r²SCAN gives Zn3InAlO6 [R3m] a bulk modulus B0 of 171 GPa.

r2SCAN+rVV10 gives HfPtSb [F-43m] a bulk modulus B0 of 141 GPa.

r²SCAN gives AgNiAuO4 [P2/m] a bulk modulus B0 of 61 GPa.

r²SCAN predicts that mercuric sulfide [C2/c] has a bulk modulus B0 of 17 GPa. When HgS (phase not stated) is measured, the bulk modulus is 68.6 GPa.

r2SCAN+rVV10 predicts that Mg2In4Se3S5 [R3m] has a bulk modulus B0 of 69 GPa.

r2SCAN+rVV10 gives MgGe2Sb2Se2 [R-3m] a bulk modulus B0 of 32 GPa.

r2SCAN+rVV10 gives Mg2PbBi2 [P-3m1] a bulk modulus B0 of 43 GPa.

r²SCAN predicts that Mn2Cu4Ga9 [P-3m1] has a bulk modulus B0 of 93 GPa.

r²SCAN predicts that YScTe2Se2 [P-1] has a bulk modulus B0 of 45 GPa.

r²SCAN predicts that Lu4ScRu3 [P4/mmm] has a bulk modulus B0 of 88 GPa.

r²SCAN predicts that CsTiBO4 [F-43m] has a bulk modulus B0 of 131 GPa.

r2SCAN+U predicts that CuMnO3 [P-1] has a bulk modulus B0 of 181 GPa.